Calculated properties

With r2SCAN+SOC, we obtain for the (010) surface of Sc₄AsTe₄ (C2/m, #12) (4.0 Å film) (remark: doubtful: it includes the strain energy of another functional's geometry) an E_surf of 0.6 J/m2.
Calculations on the (112̄0) surface of CaPtAl₂ (R3m, #160) (4.3 Å film) with DFT-PBEsol yield an E_surf of 1.2 J/m2.
Calculations on the (110) surface of FeW₃ (Fm3̄m, #225) (4.4 Å film) with PET-OMat-S (machine-learned potential) yield an E_surf of 2.6 J/m2.
With DFT (r2SCAN), we obtain for the (0001) surface of MnAu₃ (P6₃/mmc, #194) (9.4 Å film) (remark: not the ground state) an E_surf of 1.0 J/m2.